IrSF (P3m1, no. 156), P = 4 GPa / r2SCAN+D3(BJ) (remark: without LO-TO splitting) / top optical phonon: 483 cm-1
Ni3Sn4 (C2/m, no. 12), +3.6% [010]/[100] shear strain / DFT (r2SCAN) (remark: without LO-TO splitting) / top optical phonon: 242 cm-1